DFT results

- ErCu4Be in R3m, no. 160, (10-14)-oriented surface: r2SCAN surface energy per unit area 1.8 J/m²
- CuHg2InS4 in I-4, no. 82, (101)-oriented surface: r2SCAN surface energy per unit area 0.5 J/m²
- Sc16Al47Si in I4/mmm, no. 139, (001)-oriented surface: r2SCAN surface energy per unit area 1.4 J/m²
- MgCdZn2Te4 in I-4, no. 82, (110)-oriented surface, same orientation, cut at a different position: r2SCAN surface energy per unit area 0.6 J/m²
- WSi15N32 in R-3, no. 148, (40-41)-oriented surface: r2SCAN surface energy per unit area 3.0 J/m²
- CuGa2AsTe2 in I-4m2, (116) surface: r2SCAN surface energy per unit area 0.5 J/m²
- Pd6S in P-31c, no. 163, (0001)-oriented surface: RPBE surface energy per unit area 0.8 J/m²
- Ni5SiB in P4/nbm, no. 125, (001)-oriented surface, NM calculation: r2SCAN surface energy per unit area 2.1 J/m²
- La2AlGe2 in Immm, no. 71, (010)-oriented surface: r2SCAN+rVV10 surface energy per unit area 1.0 J/m²
- Ni8Si2P in C2/m, no. 12, (111)-oriented surface, NM calculation: r2SCAN (remark: perhaps lowered by a distortion) surface energy per unit area 2.1 J/m²
- ZrNi4Sn in F-43m, no. 216, (110)-oriented surface: r2SCAN surface energy per unit area 1.8 J/m²
- ScFeGa5 in P4/mmm, no. 123, (100)-oriented surface: r2SCAN surface energy per unit area 1.3 J/m²
- NbNi2 in Fd-3m, no. 227, (210)-oriented surface: r2SCAN surface energy per unit area 2.7 J/m²
- Y3Pt2Zn3 in Cmcm, no. 63, (170)-oriented surface: r2SCAN surface energy per unit area 1.2 J/m²
- L12 CrPd3 in Pm-3m, (110) surface: r2SCAN surface energy per unit area 1.8 J/m²
- Mn8Si in Fmm2, no. 42, (001)-oriented surface: r2SCAN surface energy per unit area 1.7 J/m²
- ZnSnO2 in C2/m, no. 12, (20-1)-oriented surface: r2SCAN surface energy per unit area 0.1 J/m²
- NaScW2O8 in P2/c, no. 13, (010)-oriented surface: r2SCAN surface energy per unit area 0.4 J/m²
- Li2Ba4Cd3P6 in Cmcm, no. 63, (154)-oriented surface: r2SCAN (remark: perhaps lowered by a distortion) surface energy per unit area 0.7 J/m²
- Ni14ZnSi in I4/mmm, (110) surface: r2SCAN surface energy per unit area 2.3 J/m²
- Zr2TiN in P6_3/mmc, no. 194, (10-11)-oriented surface: r2SCAN surface energy per unit area 1.9 J/m²
- GdPdZn in P-62m, no. 189, (11-20)-oriented surface: r2SCAN surface energy per unit area 1.2 J/m²
- Ti2GaN in P63/mmc, (10-11) surface: r2SCAN surface energy per unit area 2.0 J/m²
- Y5Si4 in Pnma, no. 62, (101)-oriented surface: r2SCAN surface energy per unit area 1.2 J/m²
- D024 ZrPd3, (20-21)-oriented surface: r2SCAN surface energy per unit area 2.0 J/m²
- Ba5Bi2O2 in P4/mmm, no. 123, (210)-oriented surface: r2SCAN surface energy per unit area 0.5 J/m²
- CrTa11N12 in C2, no. 5, (010)-oriented surface: r2SCAN surface energy per unit area 2.6 J/m²
- Hf2ReCu in Fm-3m, no. 225, (111)-oriented surface, same orientation, cut at a different position: r2SCAN surface energy per unit area 2.2 J/m²
- NiAlGe in F-43m, no. 216, (110)-oriented surface, NM calculation: r2SCAN+rVV10 surface energy per unit area 1.8 J/m²
- Mn3FeGe2 in Amm2, no. 38, (211)-oriented surface, NM calculation: r2SCAN+rVV10 surface energy per unit area 1.9 J/m²
- MgNiIn4 in Cmcm, no. 63, (132)-oriented surface, NM calculation: r2SCAN (remark: perhaps lowered by a distortion) surface energy per unit area 0.7 J/m²
- Ni7Si16As in Fm-3m, no. 225, (111)-oriented surface, NM calculation: r2SCAN surface energy per unit area 0.7 J/m²